{"compound": "AuAgBiSe3", "space_group": "P21/m, #11", "system": "neutral Au on the Bi site (AuBi), 24-atom cell", "method": "optB86b-vdW", "density of states within about 0.4 eV of the Fermi energy [states/eV per atom]": 0.447}
{"compound": "In3PAs2", "space_group": "Imm2, #44", "method": "PBEsol", "arithmetic mean of the Voigt and Reuss shear moduli [GPa]": 28.04, "polycrystalline Young's modulus (Hill) [GPa]": 72.58, "Poisson's ratio (Hill)": 0.294, "empirically estimated Vickers hardness [GPa]": 4.233, "longitudinal sound speed in the polycrystalline material [km/s]": 4.248, "S-wave velocity of the polycrystalline material [km/s]": 2.293}
{"compound": "GeO", "space_group": "Pca21, #29", "system": "2D form, 1 layer", "method": "HSEsol", "electron affinity [eV]": 2.28}
{"compound": "HfTa5N6", "space_group": "P-3m1, #164", "system": "substitutional C on the N site (CN) (site 3 of 3), 1 in 24", "method": "PBEsol", "substitution energy [eV]": 1.51}
{"compound": "TaMoS3Te", "space_group": "P2/m, #10", "system": "2D form, 3 layers", "method": "r2SCAN+rVV10", "remark": "doubtful", "work function [eV]": 5.05}
{"compound": "CdSbO2Cl(010) slab", "space_group": "P21/m, #11", "system": "12.0 Å film", "method": "LDA", "electron affinity [eV]": 3.73}
{"compound": "ScFe4Ga4Al4", "space_group": "I4/mmm, #139", "method": "r2SCAN", "density of states within about 0.4 eV of the Fermi energy [states/eV per atom]": 0.469, "spin polarization near E_F [%]": -30.66, "maximum spin magnetic moment on a single atom [Bohr magnetons]": 2.090}
{"compound": "Ni2AuZn", "space_group": "Pmmn", "system": "(100) surface, 4.2 Å film", "method": "LDA", "remark": "doubtful", "work function [eV]": 5.03}
{"compound": "Sc5Ru4In", "space_group": "P4/mmm, #123", "method": "r2SCAN+SOC", "formation energy [eV per atom]": -0.63}
{"compound": "InGa3Al2N6", "space_group": "P2, #3", "system": "neutral Ga vacancy defect (VGa) (site 2 of 2), 24-atom cell", "method": "PBEsol+SOC", "net μ_spin per cell [Bohr magnetons]": 3, "maximum spin magnetic moment on a single atom [Bohr magnetons]": 0.474, "largest orbital moment magnitude on any atom [Bohr magnetons]": 0.001}
{"compound": "Ba2Ca4AlPb", "space_group": "P-1", "method": "SOGGA11", "density of states within about 0.4 eV of the Fermi energy [states/eV per atom]": 0.736}
{"compound": "HoCo2Si2", "space_group": "I4/mmm, #139", "method": "HSE06", "calculated electronic band gap [eV]": 0.00}